First-principles data

Calculations on a substitutional Ge impurity at the B site (GeB) in LiBH4 in Ama2 (on 1 of 8 sublattice sites) with DFT-LDA yield a net μ_spin per cell of 0.998 Bohr magnetons and a maximum local spin moment of 0.255 Bohr magnetons. With hybrid DFT (HSE06), we obtain for a substitutional N impurity at the O site (NO) (4-fold site) in Y2Zr2O7 in C2/m (on 1 of 21 sublattice sites) a cell parameter a of 6.868 angstrom, a b lattice parameter of 9.577 angstrom, a unit-cell edge length c of 5.596 angstrom, an average distance from the dopant site to its 4 nearest neighbors of 2.326 angstrom and a volume change per atom of 1.062 %. With r²SCAN+rVV10, we obtain for an atomically thin sheet of V2Pt3Se5Te5 in Cm (2-layer stack) a near-Fermi-level density of states (DOS, window half-width ≈ 0.2 eV) of 0.202 states/eV per atom, an electron spin polarization in an energy window around E_F of 30.08 % and a maximum local spin moment of 1.372 Bohr magnetons. With DFT (PBEsol), we obtain for the (100) surface of Ag7In3 in C2/m (14.6 Å film) a surface energy σ of 0.9 J/m^2. With MS1, we obtain for Hf6Zr2N in Fm-3m a near-Fermi-level density of states (DOS, window half-width ≈ 0.4 eV) of 1.014 states/eV per atom. With DFT (PBEsol), we obtain for MnBi2FeO6 in R-3 a near-Fermi-level density of states (DOS, window half-width ≈ 0.4 eV) of 0.372 states/eV per atom, an electron spin polarization in an energy window around E_F of -92.90 % and a maximum local spin moment of 3.495 Bohr magnetons. Calculations on LaCuO3 in P21/c with hybrid DFT (HSE06) yield a computed width of the largest electronic gap close to E_F of 2.750 eV and a computed occupied-unoccupied gap of 2.750 eV. Calculations on the (100) surface of ScZr2Co in Pnma (t_film = 6.2 Å) with hybrid DFT (HSE06) yield a near-Fermi-level density of states (DOS, window half-width ≈ 0.2 eV) of 0.725 states/eV per atom.